DFT results

Task: estimate the r²SCAN+SOC result for the (0001) surface of Pd3AuBi2Sb6 (R-3) (3.7 Å film).
Answer: density of states N(E) averaged over approximately EF ± 0.2 eV 0.398 states/eV per atom

Task: estimate the r2SCAN result for the (1 1 1) Sc2Rh6B surface (Fm-3m, no. 225) (9.1 Å film).
Answer: density of states N(E) averaged over approximately EF ± 0.2 eV 0.896 states/eV per atom

Q: What does TM give for the (10-11) RuNi2Cu2 surface (R-3m, no. 166) (8.8 Å film)?
A: The work function φ is 4.76 eV.

Task: estimate the PBEsol result for the (0 1 0) CeCoC2 surface (Cc, no. 9) (5.2 Å film).
Answer: surface energy 1.57 J/m2